First-principles data

formula	space group	case	theory	remark	result	experimental value
CsCl-type RuSi	Pm-3m	-	RPBE	doubtful: it includes the strain energy of another functional's geometry	formation enthalpy -0.56 eV per atom	RuSi (phase not stated): formation enthalpy -67 kJ/mol (298 K)
CdZn2S2Se	I-4m2	(100) surface, 4.0 Å film	r2SCAN	-	EA 3.37 eV	-
germanium(IV) oxide	-	(001)-oriented film, ≈9 Å thick, O → Se substitution at the outermost O sites	optB88-vdW	-	E_vac − EF 5.13 eV	-
TiHfS2Se2	P2/m	2D sheet, 1 monolayer	PBE+D3(BJ)	-	cleaving energy 0.47 J/m²	-